{"compound": "m-HfO₂", "system": "magnesium-for-hafnium substitution, μ_tot(q = 0) = 0 μB, μ_tot(q = -1) = 1 μB", "method": "DFT (r2SCAN)", "remark": "one charge is never the lowest (negative U); one vibration describes it poorly; such values missed their lab check", "effective phonon energy (charge 0, along the 0/-1 configuration coordinate) [meV]": 74, "Huang Rhys factor (charge -1, from the geometry of charge 0)": 120, "effective phonon energy (charge -1, along the 0/-1 configuration coordinate) [meV]": 32}
{"compound": "alpha-quartz SiO₂", "space_group": "No. 154", "system": "aluminum-for-silicon substitution, μ_tot(q = 0) = 1 μB, μ_tot(q = -1) = 0 μB", "method": "DFT (r2SCAN)", "remark": "such values missed their lab check", "effective phonon energy (charge 0, along the 0/-1 configuration coordinate) [meV]": 40, "relaxation energy (charge -1, from the geometry of charge 0) [eV]": 0.62, "Huang Rhys factor (charge -1, from the geometry of charge 0)": 8.9, "effective phonon energy (charge -1, along the 0/-1 configuration coordinate) [meV]": 46, "emission width at 0 K (electron capture at charge 0) [eV]": 0.56}
{"compound": "α-GaN", "system": "lithium-for-gallium substitution, μ_tot(q = 0) = 2 μB, μ_tot(q = -1) = 1 μB", "method": "hybrid DFT (HSE06)", "remark": "such values missed their lab check", "effective phonon energy (charge 0, along the 0/-1 configuration coordinate) [meV]": 34, "relaxation energy (charge -1, from the geometry of charge 0) [eV]": 0.65, "Huang Rhys factor (charge -1, from the geometry of charge 0)": 14, "effective phonon energy (charge -1, along the 0/-1 configuration coordinate) [meV]": 42}
{"compound": "baddeleyite (ZrO₂)", "system": "calcium-for-zirconium substitution, μ_tot(q = -1) = 1 μB, μ_tot(q = -2) = 0 μB", "method": "DD-r2SCAN", "remark": "one charge is never the lowest (negative U); such values missed their lab check", "effective phonon energy (charge -1, along the -1/-2 configuration coordinate) [meV]": 37, "relaxation energy (charge -2, from the geometry of charge -1) [eV]": 1.40, "Huang Rhys factor (charge -2, from the geometry of charge -1)": 31, "effective phonon energy (charge -2, along the -1/-2 configuration coordinate) [meV]": 41, "emission width at 0 K (electron capture at charge -1) [eV]": 0.60}
{"compound": "bixbyite In₂O₃", "system": "chromium-for-indium substitution, indium site having 6 oxygen neighbours, mean distance 2.19 Å, excess of spin-up over spin-down worth 1 μB at charge +2 and 2 μB at charge +1", "method": "DD-r2SCAN", "remark": "such values missed their lab check", "effective phonon energy (charge +2, along the +2/+1 configuration coordinate) [meV]": 35, "relaxation energy (charge +1, from the geometry of charge +2) [eV]": 1.31, "Huang Rhys factor (charge +1, from the geometry of charge +2)": 37, "effective phonon energy (charge +1, along the +2/+1 configuration coordinate) [meV]": 32, "emission width at 0 K (electron capture at charge +2) [eV]": 0.56}
{"compound": "ZnGaInO₄", "space_group": "No. 10", "system": "complex of a hydrogen interstitial defect and a fluorine interstitial defect, ordered-cation model, N↑ − N↓ equivalent to 1 μB at q = +1 and 0 μB at q = 0", "method": "hybrid DFT (HSE06)", "remark": "the same atoms are lower as another defect; such values missed their lab check", "effective phonon energy (charge +1, along the +1/0 configuration coordinate) [meV]": 25, "relaxation energy (charge 0, from the geometry of charge +1) [eV]": 1.49, "Huang Rhys factor (charge 0, from the geometry of charge +1)": 45, "effective phonon energy (charge 0, along the +1/0 configuration coordinate) [meV]": 30, "emission width at 0 K (electron capture at charge +1) [eV]": 0.56}
{"compound": "β-Si₃N₄", "space_group": "No. 176", "system": "magnesium-for-silicon substitution, μ_tot(q = -1) = 1 μB, μ_tot(q = -2) = 0 μB", "method": "DFT (r2SCAN)", "remark": "such values missed their lab check", "effective phonon energy (charge -1, along the -1/-2 configuration coordinate) [meV]": 59, "relaxation energy (charge -2, from the geometry of charge -1) [eV]": 0.77, "Huang Rhys factor (charge -2, from the geometry of charge -1)": 9.1, "effective phonon energy (charge -2, along the -1/-2 configuration coordinate) [meV]": 75, "emission width at 0 K (electron capture at charge -1) [eV]": 0.64}
{"compound": "ordered Hf₀.₅Zr₀.₅O₂", "space_group": "No. 7", "system": "copper-for-hafnium substitution, μ_tot(q = +1) = 4 μB, μ_tot(q = 0) = 3 μB", "method": "hybrid DFT (HSE06)", "remark": "one charge is never the lowest (negative U); the same atoms are lower as another defect; the spin is unsure; such values missed their lab check", "effective phonon energy (charge +1, along the +1/0 configuration coordinate) [meV]": 27, "relaxation energy (charge 0, from the geometry of charge +1) [eV]": 0.94, "Huang Rhys factor (charge 0, from the geometry of charge +1)": 27, "effective phonon energy (charge 0, along the +1/0 configuration coordinate) [meV]": 28, "emission width at 0 K (electron capture at charge +1) [eV]": 0.46}